With transition-state theory on optB88-vdW//r2SCAN+rVV10, we obtain for the reaction O-H* + TaCl5 → O-TaCl4* + HCl at a full inhibitor layer of (dimethylamino)trimethylsilane (bound by SiMe3(NMe2) + H* → SiC3H9* + C2H7N; 0.7 per nm²) on methyl-functionalized amorphous SiO2 (model of SiOCH) with 2.8 Si-CH3/nm² and 1.4 OH/nm² (at a gas pressure of 10 Pa, in a 1.45 nm² simulation cell) (remark: not checked against measurements; one patch of a glass that a learned potential made; the slab may have a lower form; with estimated vibrations) a log10 k_fwd (k_fwd in s⁻¹, adsorbed reactant) at 400 °C of -2.1.